DFT results

transition-state theory on r2SCAN+rVV10 run on amorphous SiO2 with 4.1 OH per nm², carrying the product of Ru(chd)(CO)3 → Ru(chd)(CO)2* + CO, reaction Ru(chd)(CO)2* + H2 → Ru(chd)(CO)2(H2) (which leaves the surface), in-plane cell area 1.45 nm², pressure of the gas 10 Pa (remark: not checked against measurements; a higher saddle may lie on the way; one patch of a glass that a learned potential made; the precursor's own reaction is doubtful; the slab has a lower form) finished: activation energy for reaction out of the adsorbed state from the Arrhenius equation at 250 °C = 0.19 eV, log10 of the pre-exponential factor for the reaction from the adsorbed state in s⁻¹ at 250 °C = 11.6, log10 of the rate constant from the adsorbed state in s⁻¹ at 250 °C = 9.8, log10 of the backward rate constant (s⁻¹) at 250 °C = 9.9, log10 of the reaction probability per surface collision at 250 °C = -3.0
harmonic transition-state theory on rev-vdW-DF2 run on c-[CCCCHCHCH]* → CCHCHCHCC* on Ir(111) (remark: this method missed its lab check on barriers) finished: lg(k_fwd/s⁻¹) at 200 °C = 3.3, lg(k_fwd/s⁻¹) at 300 °C = 5.0, lg(k_fwd/s⁻¹) at 400 °C = 6.3, common logarithm of the rate constant of the back reaction in s⁻¹ at 300 °C = -1.7